r²SCAN gives tetragonal Lu2Ge2O7 a bulk modulus B0 of 157 GPa.